Calculations on an O atom (bonded to 1 Ga and 3 Zn; 3.32 Å from the defect) at interstitial H (charge +1; as a hydroxyl; nearest metals Zn at 2.4 Å, In at 2.7 Å, Zn at 2.9 Å, Ga at 3.0 Å and Zn at 3.0 Å) in a-InGaZnO4 model prepared by cooling at 3 K/ps with r²SCAN (remark: not checked against measurements; a learned potential made the glass; includes a lasting rearrangement of the glass; without the cell's charged background, about 0.2 eV higher per unit of positive charge; with the core hole its sign may differ) yield an initial-state oxygen 1s core-electron binding energy minus its mean value in the film without defects of 0.23 eV and a ΔE_B(O 1s, initial state) with respect to the same site in the defect-free cell of -0.03 eV.